According to HSE06 on r2SCAN geometries, an O atom (bonded to 1 In, 1 Ga and 2 Zn; 3.06 Å from the defect) at interstitial H (charge -1; as H on metal; nearest metals Zn at 1.8 Å, In at 2.0 Å, In at 2.4 Å, Ga at 2.7 Å and Ga at 2.7 Å) in amorphous phase of InGaZnO4 (3 K/ps quench) (remark: such values missed their lab check; a learned potential made the glass; usually not the lowest form at this charge) has a nuclear quadrupole coupling constant C_Q of ¹⁷O of -2.54 MHz.
According to HSE06 on r2SCAN geometries, an O atom (bonded to 2 Ga and 1 Zn at 1.85 to 2.04 Å) (the higher in coupling of 2 such) in amorphous InGaZnO_x (In/Ga/Zn molar ratio 1/3/2) (quenched structure 7, no defects) (remark: such values missed their lab check; a learned potential made the glass) has a nuclear quadrupole coupling constant C_Q of ¹⁷O of 4.38 MHz.
According to r2SCAN with semicore states, an O atom (bonded to 3 Ga at 1.84 to 2.10 Å) in amorphous In-Ga oxide (In:Ga = 1:5) (defect-free, quenched sample 2) (remark: such values missed their lab check; a learned potential made the glass) has a nuclear quadrupole coupling constant C_Q of ¹⁷O of 4.12 MHz.
At the HSE06 on r2SCAN geometries level, an O atom (bonded to 4 In; 3.44 Å from the defect) at interstitial H (charge -1; as a hydroxyl; nearest metals Zn at 2.5 Å, In at 2.6 Å, In at 2.7 Å, In at 3.4 Å and In at 3.6 Å) in amorphous InGaZnO_x (In/Ga/Zn molar ratio 10/1/1) (remark: such values missed their lab check; a learned potential made the glass; it may ionize in a larger cell; metals trap two of the electrons, and in HSE06 such forms are almost never as stable as charge +1; includes a lasting rearrangement of the glass) shows a nuclear quadrupole coupling constant C_Q of ¹⁷O of -1.44 MHz.